{"formula": "Mo₂NbTa₃C₆", "sg": "P3m1, #156", "xc": "DFT (r2SCAN)", "V/N [A^3/atom]": 10.9}
{"formula": "Co₃MoCr₂Ta₆", "sg": "Immm, #71", "xc": "DFT (r2SCAN)", "lowest ω_opt(Γ) (< 0 if imaginary) [cm^-1]": 98.97}
{"formula": "WP₂", "sg": "C2/m, #12", "case": "+3% (100) biaxial strain, out-of-plane dimension fixed", "xc": "PET-OMat-S (machine-learned potential)", "strain energy E_s [meV atom⁻¹]": 31.86, "⟨σ_∥⟩ (tension positive) [GPa]": 10.71}
{"formula": "Pd₃Se₂", "sg": "R32, #155", "case": "at p = 2.5 GPa", "xc": "DFT (r2SCAN)", "lowest ω_opt(Γ) (< 0 if imaginary) [cm^-1]": 120.6}
{"formula": "ordered In₀.₆Al₀.₄As", "sg": "Imm2, #44", "xc": "DFT (PBEsol)", "isotropic aggregate V_P [km s⁻¹]": 4.568, "S-wave velocity of the polycrystalline material [km s⁻¹]": 2.510, "Debye temperature from elastic constants [K]": 281.7}
{"formula": "PtCoGeSi", "sg": "Pmc2₁, #26", "xc": "DFT (PBEsol)", "Debye temperature from elastic constants [K]": 400.2}
{"formula": "CsCP", "sg": "R3m, #160", "xc": "DFT (LDA)", "incompressibility [GPa]": 12}
{"formula": "Bi₃Zn₄Ba₂P", "sg": "C222, #21", "case": "(001)-plane biaxial strain: +1.5%", "xc": "SOGGA", "remark": "doubtful", "electronic density of states near the Fermi level (within about 0.2 eV) [states/eV per atom]": 0.235, "strain energy E_s [meV atom⁻¹]": 3.651}
{"formula": "KRb₂CsH₄", "sg": "Cmmm, #65", "xc": "PET-OMAD-S (machine-learned potential)", "formation energy from the elements [eV per atom]": -0.19}
{"formula": "CdTlFBr₂", "sg": "P2₁/m, #11", "case": "(001)-plane biaxial strain: +0.5%", "xc": "rVV10", "strain energy E_s [meV atom⁻¹]": 0.121, "⟨σ_∥⟩ (tension positive) [GPa]": 0.158}
{"formula": "CaSnSb2O8", "sg": "Cmmm", "xc": "DD-RSH-CAM", "calculated band gap E_g [eV]": 4.19}
{"formula": "BSi₂As", "sg": "I4̄2d, #122", "case": "(001)-plane biaxial strain: -1.5%", "xc": "hybrid DFT (HSE06)", "calculated band gap E_g [eV]": 0.57}